1. GdRhBr6 (space group C2): r2SCAN+rVV10 heat of formation -1.29 eV/atom
2. C15 LaNi2: r2SCAN La 5d partial density of states at the Fermi level per eV per La atom 0.39, La 4f partial density of states at the Fermi level per eV per La atom 0.057, Ni 3d partial density of states at the Fermi level per eV per Ni atom 0.34
3. CaLa2YIr (space group P4/mmm): r2SCAN interband ε2 at 3 eV 7.7, interband ε2 at 5 eV 3.8
4. Sc4ZnGa (space group P21/m): r2SCAN reflectivity for light of wavelength 450 nm 47 %, reflectivity for light of wavelength 550 nm 50 %, reflectivity for light of wavelength 633 nm 53 %, reflectivity for light of wavelength 650 nm 53 %
5. La2MnVO6 (space group P21/c): r2SCAN+U crystal density 6.38 g/cc
6. Fe2Co (space group Cmcm): r2SCAN mean Bader atomic volume of iron 11.3 Å³, mean Bader atomic volume of cobalt 11.9 Å³
7. Ba3In2Ga2 (space group C2/m): r2SCAN heat of formation -0.54 eV/atom
8. Y3InO (space group C2/c): r2SCAN product of resistivity and electron mean free path along the least favourable axis 62.9 ×10⁻¹⁶ Ω m²